| Crystal | Symmetry | System | Functional | Remark | Result |
|---|---|---|---|---|---|
| 4H-carborundum | - | complex of a hydrogen interstitial defect and a carbon interstitial, 4H polytype, charge -1, C1 symmetry, local vibrational mode: the highest of 7 found about its light atoms, mainly a stretch of C-H | r2SCAN meta-GGA | further local modes may be missing | harmonic wavenumber 2980 cm-1; harmonic wavenumber (D in place of the defect's H) 2181 cm-1; harmonic wavenumber (¹³C in place of ¹²C at the defect's C) 2972 cm-1 |
| bixbyite In2O3 | Ia-3 | Mg on In's site, C2-symmetric In site, charge +1 | DFT (PBEsol) | - | on-site force constant of Mg (softest direction) 7.4 eV/Å²; on-site force constant of Mg (intermediate direction) 10.8 eV/Å²; on-site force constant of Mg (stiffest direction) 11.6 eV/Å² |
| gas-phase reaction WCl → W + Cl | - | - | ωB97M(2)//PBE0-D3(BJ) | a ground state's spin is unsure | bond dissociation enthalpy at 298 K 416.1 kJ/mol |
| 2H-tungsten(IV) selenide | - | tungsten-site iron | r2SCAN+rVV10 | - | local moment on the Fe atom (charge -2, in its PAW sphere) 2.86 μB; local moment on the Fe atom (charge -3, in its PAW sphere) 3.37 μB |
| gaseous TeCl3 | - | name: tellurium trichloride | PBE0-D3(BJ)//ωB97X-D3(BJ) | this method's mean absolute error is over its lab check's limit | adiabatic electron affinity 3.64 eV |
| monoclinic hafnium(IV) oxide | P2_1/c, no. 14 | oxygen vacancy, on the O site with 4 Hf neighbours at a mean 2.20 Å, net spin 1 μB at charge -1 and 2 μB at charge -2 | HSE06 hybrid DFT | the spin is unsure; the host also self-traps holes; such energies were too low in their lab check | vertical emission energy if radiative (hole capture at charge -2) 4.95 eV |
| Pca2₁ HfO2 with 6.25% Ce on the cation sites | - | (111) film at +3% biaxial strain, one quasi-random Hf30Ce2O64 cell, single domain, axis 1 the long one and 3 along the polarization as counted from fluorite | r2SCAN meta-GGA | not checked against measurements; functionals disagree widely | piezoelectric constant d33,f of a clamped film (along its normal) -1.37 pm/V |
| aqueous [Ga(NO2)(H2O)5]²⁺ | - | octahedral, singlet, ligand bound by 1 O; ligand, in any protonation state: nitrite | ωB97M-V/SMD//B3LYP-D4 with 12 explicit outer waters | - | total intrinsic atomic orbital charge on the outer waters 0.81 e |
| amorphous ternary oxide containing indium and gallium in a mole ratio of 3 to 1 | - | In atom (bonded to 5 O and 1 H; to 6 O without the defect; 2.36 Å from the defect) at an O vacancy holding one H (charge -1; as H on metal; the missing O was bonded to 3 In and 1 Ga; nearest metals Ga at 1.3 Å, In at 1.7 Å, In at 2.6 Å, In at 2.6 Å and In at 3.7 Å) | r2SCAN meta-GGA | not checked against measurements; a learned potential made the glass; metals trap two of the electrons, and in HSE06 such forms are almost never as stable as charge +1; without the cell's charged background, about 0.2 eV higher per unit of positive charge; with the core hole its sign may differ | initial-state In 1s binding-energy shift (relative to its element's mean in the defect-free film) -0.02 eV; initial-state In 1s binding-energy shift (relative to the same atom without the defect) 0.26 eV |
| gaseous trisilylamine (SiH3(NSi2H6)) | - | N atom (bonded to 3 Si), isolated molecule | PBEsol ΔSCF on r2SCAN+rVV10 geometries | - | core-level N 1s binding energy (from the vacuum level, calibrated to one measured line) 404.01 eV; core-level N 1s binding-energy shift (relative to N bonded to 3 H in gaseous NH3) -1.51 eV |
| the aqueous cleavage of the Si-O bond of SiF3-OSi(OH)3 (a cluster model of SiO2) by HF | - | 3 further explicit waters, etchant at 1 mol/L, associative path | ωB97M-V/SMD//B3LYP-D4 | this method missed its lab check | Gibbs energy of the fourth transition state relative to the separated reactants (Si-O breaks, 25 °C) 15.9 kJ/mol; Gibbs energy of the product complex relative to the separated reactants (25 °C) 6.9 kJ/mol |
| CH2OH_ads → CHOH_ads + H_ads on silicon-terminated tetragonal WSi2(112) | - | - | harmonic transition-state theory on RPBE//rev-vdW-DF2 | - | log10 of the forward rate constant in s⁻¹ (200 °C) -4.0; log10 of the forward rate constant in s⁻¹ (300 °C) -1.1; log10 of the forward rate constant in s⁻¹ (400 °C) 0.9 |
| LiNbO3-type lithium metatantalate | - | oxygen-site boron | DD-RSH-CAM | a further charge may be stable | highest stable charge 5 e; lowest stable charge -3 e |
| sublimation 1/2 Ga2(hmds)2(C7H17N2)2H2(s) → GaC13H36N3Si2(g) (C7H17N2 has SMILES CN(C)CC(C)(C)C[NH-]) | - | molecular crystal, space group P21/c, 2 formula units per primitive cell | rev-vdW-DF2 | this method missed its lab check on differences between like compounds; this functional's sublimation energies depend on the pseudopotentials | static sublimation energy (no vibrations) 160.2 kJ/mol; sublimation enthalpy at 298 K (estimated as the static energy minus 2RT) 155.2 kJ/mol |
| α-cristobalite SiO2(101) with 4.9 single silanols per nm² | - | Si atom (in C6H16NSi; bonded to N and 2 C, and to O of the surface) of the adsorbed product of the step O-H* + SiMe3(NEt2) → O-SiMe2(NEt2)* + CH4, coverage 0.61 per nm² | HSE06 ΔSCF on r2SCAN+rVV10 geometries | its lab check passed, but had no case like this; the product may have lower forms | core-level Si 2p3/2 binding energy (from the vacuum level of the adsorbate-free surface, calibrated to one measured line) 106.96 eV; core-level Si 2p3/2 binding-energy shift (relative to the substrate's own line) -1.73 eV |
| gas-phase dissociative ionization e⁻ + AuCl(CNMe) → Au(CNMe)⁺ + Cl + 2 e⁻ | - | CNMe: methyl isocyanide | PBE0-D3(BJ)//ωB97X-D3(BJ) | not checked against measurements | thermochemical threshold energy at 0 K 11.13 eV |